First-principles data

wurtzite CdSe [P63mc], interstitial Co | DD-RSH-CAM (remark: a lower state may be missing; spin-orbit coupling matters here, and is left out; less sure for a partly filled d or f shell; this method missed its lab check) | (2+/+) level relative to the valence band maximum: 1.92 eV | (2+/+) level's depth below the conduction band minimum: 0.18 eV
alpha-Al2O3 [R-3c], H on O's site | DFT-HSE06 (remark: the carriers may be the host's own; the host's gap may be too narrow; this method missed its lab check) | (+/-) level relative to the valence band maximum: 6.98 eV | (+/-) level's depth below the conduction band minimum: 1.13 eV
4H-SiC [P63mc], O(i)–O(i), ground-state structure at each charge state q | DFT-HSE06 (remark: not checked against measurements) | (0/2-) level relative to the valence band maximum: 2.38 eV | pressure derivative of the (0/-2) level position above the valence-band maximum: 3 meV/GPa | d[E_C − ε(0/-2)]/dP: -1 meV/GPa
Si interstitial within a freestanding 2H-MoTe2 monolayer | rev-vdW-DF2 (remark: such values missed their lab check) | (+/0) level relative to the valence band maximum: -0.21 eV | donor ionization energy (+/0): 1.31 eV | defect level ε(+1/0) with respect to the vacuum level: -5.29 eV
coplanar S vacancy pair on neighbouring sites in free-standing 1T-ZrS2 monolayer | DFT-HSE06 (remark: a shallow level, mostly set by the cell's size; depends on the cell's size; such values missed their lab check) | (+/0) level relative to the valence band maximum: 1.80 eV | donor ionization energy (+/0): 0.25 eV | defect level ε(+1/0) with respect to the vacuum level: -5.31 eV
CuAu-I ordered InGaAs2, As(Ga), ordered alloy, ground-state structure in each charge state | DD-r²SCAN (remark: not checked against measurements) | (2+/+) level relative to the valence band maximum: 0.19 eV | pressure derivative of the (+2/+1) level position above the valence-band maximum: 6 meV/GPa | d[E_C − ε(+2/+1)]/dP: 93 meV/GPa
wurtzite BeO [P63mc], vacancy of O next to a vacancy of O, in its lowest form at each charge | DFT-r2SCAN (remark: not checked against measurements) | (+/0) level relative to the valence band maximum: 3.41 eV | pressure derivative of the (+1/0) level position above the valence-band maximum: -21 meV/GPa | d[E_C − ε(+1/0)]/dP: 70 meV/GPa
cubic BAs [F-43m], H(i)–C(As), ground-state structure at each charge state q | DFT-r2SCAN (remark: not checked against measurements) | acceptor ionization energy (0/-): 0.84 eV | pressure derivative of the (0/-1) level position above the valence-band maximum: 9 meV/GPa | d[E_C − ε(0/-1)]/dP: -16 meV/GPa
monoclinic ZrO2 [P21/c], Fe(Zr), ground-state structure at each charge state q | DD-r²SCAN (remark: not checked against measurements) | (-/2-) level relative to the valence band maximum: 4.03 eV | pressure derivative of the (-1/-2) level position above the valence-band maximum: 32 meV/GPa | d[E_C − ε(-1/-2)]/dP: -30 meV/GPa
monoclinic HfO2 [P21/c], Mn(Hf), ground-state structure at each charge state q | DFT-r2SCAN (remark: not checked against measurements) | acceptor ionization energy (0/-): 1.77 eV | pressure derivative of the (0/-1) level position above the valence-band maximum: 33 meV/GPa | d[E_C − ε(0/-1)]/dP: -27 meV/GPa
an adatom of Bi on free-standing monolayer 2H-WSe2 | DFT-HSE06 (remark: the carrier is lower when delocalised; such values missed their lab check) | acceptor ionization energy (0/-): 2.39 eV | (0/-) level's depth below the conduction band minimum: -0.31 eV | defect level ε(0/-1) with respect to the vacuum level: -3.08 eV
HfZrO4 [P21], P(i), alloy with an ordered atomic arrangement | r²SCAN with HSE06 band edges (remark: a lower state may be missing; the host's gap may be too narrow) | (3+/+) level relative to the valence band maximum: 3.29 eV | (3+/+) level's depth below the conduction band minimum: 2.42 eV | (+/-) level relative to the valence band maximum: 3.72 eV | (+/-) level's depth below the conduction band minimum: 1.99 eV
wurtzite ZnO [P63mc], V(O)–N(O), ground-state structure at each charge state q | DD-r²SCAN (remark: not checked against measurements) | (2+/+) level relative to the valence band maximum: 1.06 eV | pressure derivative of the (+2/+1) level position above the valence-band maximum: -17 meV/GPa | d[E_C − ε(+2/+1)]/dP: 33 meV/GPa
added Ru atom in a-SiBCN (8% H), lowest-energy site per supercell, averaged over supercells | r²SCAN+rVV10 on r²SCAN geometries (remark: not checked against measurements; the glass is a bond-switching model; the guest binds to a flaw of the glass in some cells; charge or spin leaves the guest in some cells; inside a band) | (4+/3+) level relative to the valence band maximum: -1.14 eV | (3+/2+) level relative to the valence band maximum: -0.14 eV
hexagonal GaN, Mo(Ga), spin-polarized, total moment 0 μB at charge state +3 and 1 μB at charge state +2 | HISS (remark: this method missed its lab check) | (3+/2+) level relative to the valence band maximum: 0.97 eV | (3+/2+) level's depth below the conduction band minimum: 3.09 eV
Si2CN4 [Aea2], In(Si) | r²SCAN with HSE06 band edges + a polaron self-interaction correction (remark: the host's gap may be too narrow; this method missed its lab check) | acceptor ionization energy (0/-): 1.28 eV | (0/-) level's depth below the conduction band minimum: 4.49 eV